Q: What does PET-OMat-S (machine-learned potential) give for NbP in I41md, no. 109?
A: The wavenumber of the lowest-lying optical phonon at the Brillouin zone centre (negative if imaginary) is 177.9 cm-1.

Q: What does HSE give for Pb2TiRuO6 in I4/m, no. 87 (-0.8% uniaxial strain parallel to [001])?
A: The magnetic moment per atom is 0.20 μ_B/atom.